Calculated properties

Sc₂ZnSnO₆ (space group P6̄m2) by RPBE -> hole mass (harmonic mean over directions) 4.481 m_e
ordered Ga₀.₇₅Al₀.₂₅P (space group P3m1), -1% uniaxial strain along [0001] by WC -> hole mass (harmonic mean over directions) 0.294 m_e
YGa2AlN4 (space group Pm) by mBJ -> hole mass (harmonic mean over directions) 1.742 m_e
ZrSnS₄, 2D sheet, -0.5% biaxial strain in its plane by PBE (remark: doubtful: the gap is so narrow that the bands may be inverted) -> hole mass (harmonic mean over directions) 0.335 m_e
GeSi3O8 (space group C2/m) by PBE -> hole mass (harmonic mean over directions) 1.299 m_e
stannite-type Cu₂ZnSiSe₄ by LDA -> hole mass (harmonic mean over directions) 0.182 m_e
defect chalcopyrite CdGa₂Se₄, +1.5% biaxial strain in the (001) plane by r²SCAN (remark: doubtful) -> hole mass (harmonic mean over directions) 0.395 m_e
Ga₂Al₂SnO₈ (space group C2/m), +1% biaxial strain in the (100) plane by PBEsol (remark: doubtful) -> hole mass (harmonic mean over directions) 3.042 m_e
GaAl₂BN₄ (space group Cm) by PBEsol -> hole mass (harmonic mean over directions) 0.796 m_e
β-TaNO (space group P21/c), +0.75% uniaxial strain along [100] by LDA (remark: doubtful) -> hole mass (harmonic mean over directions) 1.186 m_e
CdZn₃S₂Te₂ (space group P4̄m2), -1.6% biaxial strain in the (001) plane by LDA (remark: doubtful) -> hole mass (harmonic mean over directions) 0.222 m_e
CsRbClI (space group P4mm), -3.6% biaxial strain in the (001) plane, other dimensions held by PBEsol (remark: doubtful) -> hole mass (harmonic mean over directions) 1.059 m_e
Cs₂Pb₂Cl₃Br₃ (space group Pmmm), +2.4% uniaxial strain along [010], other dimensions held by PBEsol -> hole mass (harmonic mean over directions) 0.163 m_e, energy relative to the unstrained cell 3.011 meV/atom, uniaxial stress, positive in tension 1.122 GPa
NbPO5 (space group P4/nmm), +4.5% shear strain between [001] and [100] by PBE -> hole mass (harmonic mean over directions) 2.181 m_e, energy relative to the unstrained cell 2.823 meV/atom, shear stress 1.591 GPa
BaPbHf₂O₆ (space group P4/mmm) by PBE (remark: doubtful) -> hole mass (harmonic mean over directions) 1.497 m_e
HfZr2TiO8 (space group C222), -3% uniaxial strain along [100] by revTPSS (remark: doubtful) -> hole mass (harmonic mean over directions) 3.201 m_e
Mg₃Cd₃Zn₂O₈ (space group Pmm2) by r²SCAN -> hole mass (harmonic mean over directions) 2.139 m_e
SrTiO₃ (space group Imma), -2.4% biaxial strain in the (001) plane by LDA -> hole mass (harmonic mean over directions) 1.380 m_e, energy relative to the unstrained cell 16.49 meV/atom, mean in-plane stress, positive in tension -9.848 GPa
GaS (space group R3m), +3.6% uniaxial strain along [0001] by PBEsol+D3(BJ) -> hole mass (harmonic mean over directions) 0.410 m_e, energy relative to the unstrained cell 3.489 meV/atom, uniaxial stress, positive in tension 1.341 GPa
KInClBr (space group P4mm) by PBEsol -> hole mass (harmonic mean over directions) 1.074 m_e
Ge3Si7 (space group Cm) by PBE -> hole mass (harmonic mean over directions) 0.190 m_e
Ba2PbTiO6 (space group Pmm2), -3.6% uniaxial strain along [100] by r²SCAN (remark: doubtful: two programs disagree under PBEsol) -> hole mass (harmonic mean over directions) 2.301 m_e
orthorhombic LiGaSe₂ by LDA -> hole mass (harmonic mean over directions) 0.515 m_e
ordered Cd₀.₇₅Zn₀.₂₅Se (space group P3m1), +4.5% uniaxial strain along [11-20], other dimensions held by PW91 -> hole mass (harmonic mean over directions) 0.183 m_e